DFT results

| Formula | Symmetry | System | Theory | Mean nearest-neighbour distance [Å] | Smallest first-neighbour distance of silicon [Å] | Largest Si–ligand distance in the first coordination shell [Å] |
|---|---|---|---|---|---|---|
| orthorhombic magnesium silicon nitride | Pna2₁ | +1.6% biaxial strain in the (001) plane, other dimensions held | r²SCAN | 1.838 | 1.743 | 1.778 |